DFT results

formula & symmetry & system & theory & remark & result \\
\hline
Mg2OsH6 & #225 & - & an optimally tuned hybrid (PBE-based, with a spin-orbit correction) & - & offset of the lowest direct gap above the band gap, calculated with the optimally tuned hybrid 0.01 eV \\
Cs3Hg2F7 & #139 & - & DFT (r2SCAN) & - & ΔEf -2.33 eV/atom \\
Zn3In2Se6 & #146 & - & r2SCAN+rVV10 & - & ΔEf -0.75 eV/atom \\
monoclinic ZnWO4 & - & - & r2SCAN+rVV10 & - & net magnetization 0.00 μB/atom \\
NaZnAs & F-43m & - & r2SCAN+rVV10 & - & volume 20.1 Å³/atom \\
fourfold-coordinated vacancy in polar HfO2 at Δμ(O) = −4 eV & - & - & our DFT code (r2SCAN, Freysoldt) & Fermi level 2 eV below the conduction edge & ΔE_form 2.42 eV \\
Ba4Sc2Si2O11 & #166 & - & DFT (r2SCAN) & - & mass density 5.27 g/cm³; signed distance to the hull of all other phases (positive above) 7 meV/atom; cohesion energy 6.40 eV/atom \\
4H-PbI2 & - & hydrogen in an interstitial position (H(i)) & the study of a defect (r2SCAN+rVV10, against HSE06's band edges) & - & defect formation enthalpy at mid-gap EF under the growth conditions most favourable to the defect 2.04 eV \\
Ca2MgH6 & #139 & - & DFT (PBEsol) & - & net magnetization 0.00 μB/atom \\
Sr2CuO2Br & #166 & - & r2SCAN+rVV10 & - & calculated E_gap 2.83 eV \\
TiN (B1) at N richness 1 & - & - & VASP (PBEsol) & - & avg. workfunction 3.31 eV; work-function variation 911 meV; avg. surface stress 4.11 N/m \\
BaMgCu4 & #191 & - & DFT (PBE) & - & ΔEf -0.05 eV/atom \\